- YScAlN3 [P3m1]: DFT (PBEsol) lowest zone-center optical phonon frequency (negative if imaginary) 146.6 1/cm